Calculated properties

Crystal & Symmetry & System & Theory & Remark & Result \\
\hline
CeBiTe & P4/nmm & -4.5% biaxial strain in the (100) plane, other dimensions held & DFT-r2SCAN & doubtful: the cells may be in different spin or electronic states, so their differences needn't come from the stated change & density of states N(E) averaged over approximately E$_{F}$ ± 0.2 eV 1.738 states/eV per atom; spin polarization P close to the Fermi level 86.74 %; maximum spin magnetic moment on a single atom 0.780 Bohr magnetons \\
MnFeAu4Ga2 & P4/mmm & on the lattice of MnFePt4Ga2 & DFT (LDA) & - & density of states N(E) averaged over approximately E$_{F}$ ± 0.2 eV 0.718 states/eV per atom; spin polarization P close to the Fermi level -50.88 %; maximum spin magnetic moment on a single atom 3.338 Bohr magnetons; magnetocrystalline anisotropy K per atom (K > 0 for an easy axis) -0.023 meV per atom; volumetric magnetocrystalline anisotropy K$_{mc}$ (positive for easy axis, negative for easy plane) -0.270 MJ/m³; m$_{L}$ (most magnetic element) -0.043 Bohr magnetons \\
ScYSe & P4/nmm & under biaxial strain of +1.6% in the (001) plane & DFT-PBEsol & - & density of states N(E) averaged over approximately E$_{F}$ ± 0.2 eV 0.828 states/eV per atom; E$_{strained}$ − E$_{unstrained}$ 5.246 meV per atom; mean in-plane stress σ$_{∥}$ (positive = tensile) 2.529 GPa \\
Al$_{2}$NiRu$_{4}$W & R-3m & under biaxial strain of +2.4% in the (10-10) plane & DFT-HSE06 & - & density of states N(E) averaged over approximately E$_{F}$ ± 0.2 eV 0.464 states/eV per atom; E$_{strained}$ − E$_{unstrained}$ 22.68 meV per atom; mean in-plane stress σ$_{∥}$ (positive = tensile) 10.89 GPa \\
ReMoSe$_{4}$ & - & atomically thin sheet, ε = +1% along the shortest lattice translation, zero transverse strain & WC & - & density of states N(E) averaged over approximately E$_{F}$ ± 0.2 eV 0.450 states/eV per atom; E$_{strained}$ − E$_{unstrained}$ 1.123 meV per atom; in-plane uniaxial stress (+ tensile, − compressive) 0.888 N/m \\
CoSi$_{2}$ (cobalt disilicide) & Pnnm & - & DFT-r2SCAN & - & density of states N(E) averaged over approximately E$_{F}$ ± 0.2 eV 0.325 states/eV per atom; relative energy vs. the I4/mcm polymorph 132.1 meV per atom \\
1T-SiTe2 & P-3m1 & +1.2% uniaxial strain along [1-100] & DFT (LDA) & - & density of states N(E) averaged over approximately E$_{F}$ ± 0.2 eV 0.472 states/eV per atom; average electron speed at the Fermi level 5.541 10⁵ m/s; E$_{strained}$ − E$_{unstrained}$ 0.847 meV per atom; uniaxial stress (tension positive) 0.679 GPa \\
BiInAgNi$_{3}$ & P-6m2 & - & DFT-PBEsol & - & density of states N(E) averaged over approximately E$_{F}$ ± 0.2 eV 0.552 states/eV per atom \\
Hf$_{2}$WSSe$_{5}$ & Cm & - & DFT (LDA) & - & density of states N(E) averaged over approximately E$_{F}$ ± 0.2 eV 0.480 states/eV per atom \\
Pb$_{3}$Ga$_{3}$Au$_{4}$ & P3m1 & - & revTPSS & - & density of states N(E) averaged over approximately E$_{F}$ ± 0.2 eV 0.348 states/eV per atom \\
Fe$_{2}$CoMgB & P4/mmm & - & DFT-PBEsol & - & density of states N(E) averaged over approximately E$_{F}$ ± 0.2 eV 0.756 states/eV per atom; spin polarization P close to the Fermi level -88.82 %; maximum spin magnetic moment on a single atom 1.700 Bohr magnetons \\
RuPu & Pm-3m & +2.4% strain applied along the [110] axis & DFT-r2SCAN & doubtful & density of states N(E) averaged over approximately E$_{F}$ ± 0.2 eV 1.581 states/eV per atom; average electron speed at the Fermi level 2.204 10⁵ m/s; spin polarization P close to the Fermi level 67.89 %; maximum spin magnetic moment on a single atom 4.637 Bohr magnetons; E$_{strained}$ − E$_{unstrained}$ 2.152 meV per atom; uniaxial stress (tension positive) 1.621 GPa \\
Cu$_{2}$Ta & Fd-3m & - & DFT-r2SCAN & - & density of states N(E) averaged over approximately E$_{F}$ ± 0.2 eV 1.766 states/eV per atom \\
YCr2Ga2 & I4/mmm & - & MS1 & - & density of states N(E) averaged over approximately E$_{F}$ ± 0.2 eV 0.568 states/eV per atom; maximum spin magnetic moment on a single atom 3.141 Bohr magnetons \\
Au$_{2}$Nb & P6/mmm & under biaxial strain of +2% in the (0001) plane & DFT-r2SCAN & - & density of states N(E) averaged over approximately E$_{F}$ ± 0.2 eV 0.299 states/eV per atom; E$_{strained}$ − E$_{unstrained}$ 17.18 meV per atom; mean in-plane stress σ$_{∥}$ (positive = tensile) 7.830 GPa \\
Cr$_{2}$MoNbN$_{2}$ & P4mm & under biaxial strain of -0.5% in the (001) plane & DFT-PBEsol & - & density of states N(E) averaged over approximately E$_{F}$ ± 0.2 eV 0.406 states/eV per atom; E$_{strained}$ − E$_{unstrained}$ 1.446 meV per atom; mean in-plane stress σ$_{∥}$ (positive = tensile) -4.011 GPa \\
ZrNi2Cu3 & P6/mmm & - & DFT-r2SCAN & doubtful: the average over energy may be far from the value at the Fermi level itself, and can even change the other way & density of states N(E) averaged over approximately E$_{F}$ ± 0.2 eV 0.533 states/eV per atom \\
Pt$_{6}$SiSb & P4/mmm & - & DFT (LDA) & - & density of states N(E) averaged over approximately E$_{F}$ ± 0.2 eV 0.660 states/eV per atom \\
Ca2N & R-3m & - & r2SCAN+D3(BJ) & - & density of states N(E) averaged over approximately E$_{F}$ ± 0.2 eV 0.267 states/eV per atom; average electron speed at the Fermi level 5.144 10⁵ m/s \\
Sc$_{3}$As$_{2}$Se & P-3m1 & +0.5% strain applied along the [11-20] axis & DFT-PBEsol & - & density of states N(E) averaged over approximately E$_{F}$ ± 0.2 eV 0.285 states/eV per atom; E$_{strained}$ − E$_{unstrained}$ 0.168 meV per atom; uniaxial stress (tension positive) 0.647 GPa \\
Bi$_{5}$GeS$_{4}$ & I4/m & - & DFT-PBEsol & - & density of states N(E) averaged over approximately E$_{F}$ ± 0.2 eV 0.619 states/eV per atom \\
WAs & Pnma & +3% biaxial strain in the (001) plane, other dimensions held & DFT-PBEsol & - & density of states N(E) averaged over approximately E$_{F}$ ± 0.2 eV 0.487 states/eV per atom; E$_{strained}$ − E$_{unstrained}$ 32.94 meV per atom; mean in-plane stress σ$_{∥}$ (positive = tensile) 10.04 GPa \\
1T-palladium diselenide & - & +2% strain applied along the [1-100] axis & DFT (LDA) & - & density of states N(E) averaged over approximately E$_{F}$ ± 0.2 eV 0.402 states/eV per atom; average electron speed at the Fermi level 5.801 10⁵ m/s; E$_{strained}$ − E$_{unstrained}$ 2.194 meV per atom; uniaxial stress (tension positive) 2.010 GPa \\
TaZr$_{2}$Te$_{6}$ & C2/m & [100]–[010] shear strain: +1.5% & OFR2 & - & density of states N(E) averaged over approximately E$_{F}$ ± 0.2 eV 0.465 states/eV per atom \\